First-principles data

Crystal	Symmetry	System	Method	Remark	Result
cubic MoZn7	No. 225	r2SCAN structure	LAK + Boltzmann transport with a constant mean free path	the same calculation in r2SCAN missed its lab check	ordinary RH (295 K, B → 0) -2.60 ×10⁻¹⁰ m³/C
transition state for diffusion of H into the Si-terminated MnP-type RhSi(011) surface	-	axes b < a < c, 1.3 H atoms/nm², between its most stable site on the surface and that up to 2.15 Å deep	rev-vdW-DF2	-	vibrational wavenumber of H in the frozen host (lower of two modes normal to the path) 591 cm^-1; H vibrational frequency (higher of two transverse modes, frozen lattice) 1683 cm^-1